Calculated properties

| crystal | system | method | remark | result |
|---|---|---|---|---|
| HfSiO<sub>4</sub> in the amorphous state | reaction Hf-O + H2 → Hf-H + H-O of one molecule with one Hf-O bond, at one 2.1 Å bond picked for a low transition state, with the attacked Hf bonded to 5 O, and the leaving O to 3 Hf at angles of 97° and 108° to the bond, in the product | r2SCAN+rVV10 | a learned potential made the glass; the attacked bond doesn't fully break | distance from the attacked Hf to the leaving O 2.37 Å; distance from the attacked Hf to the molecule's attacking H 1.86 Å; distance from the molecule's attacking H to the transferred H 2.11 Å; distance from the leaving O to the transferred H 0.97 Å |
| amorphous HfO2 | reaction Hf-O + CH3OH → Hf-OCH3 + H-O of one molecule with one Hf-O bond, at one 2.4 Å bond picked for a low transition state, with the attacked Hf bonded to 6 O, and the leaving O to 4 Hf at angles of 88°, 122° and 132° to the bond, in the product | r2SCAN+rVV10 | a learned potential made the glass; other bonds change too; the attacked bond doesn't fully break | distance from the attacked Hf to the leaving O 2.67 Å; distance from the attacked Hf to the molecule's O 2.12 Å; distance from the molecule's O to the transferred H 2.31 Å; distance from the leaving O to the transferred H 1.00 Å |
| Hf<sub>2</sub>Si<sub>2</sub>O<sub>5</sub>N<sub>2</sub> in the amorphous state | reaction Hf-O + H2O → Hf-OH + H-O of one molecule with one Hf-O bond, at one 2.11 Å bond picked as typical, with the attacked Hf bonded to 4 O and 2 N, and the leaving O to 1 Si and 2 Hf at angles of 97° and 100° to the bond, with the molecule beside it, before it reacts | r2SCAN+rVV10 | a learned potential made the glass; other bonds change too | distance from the attacked Hf to the leaving O 2.12 Å; distance from the attacked Hf to the molecule's O 3.45 Å; distance from the molecule's O to the transferred H 0.98 Å; distance from the leaving O to the transferred H 3.52 Å |
| HfAl<sub>2</sub>O<sub>5</sub> in the amorphous state | reaction Hf-O + HF → Hf-F + H-O of one molecule with one Hf-O bond, at one 2.23 Å bond picked as typical, with the attacked Hf bonded to 5 O, and the leaving O to 1 Al and 2 Hf at angles of 100° and 140° to the bond, in the product | r2SCAN+rVV10 | a learned potential made the glass; other bonds change too; the molecule falls apart with no barrier | distance from the attacked Hf to the leaving O 3.56 Å; distance from the attacked Hf to the molecule's F 1.96 Å; distance from the molecule's F to the transferred H 1.43 Å; distance from the leaving O to the transferred H 1.00 Å |